DFT results

With DFT (LDA), we obtain for HgCu2SiSe2Te2 (Aem2) a median energy of optical excitations of 2.583 eV.
With DFT-r2SCAN, we obtain for Hg2Sn4S3Te3 (Pm) a median energy of optical excitations of 2.373 eV.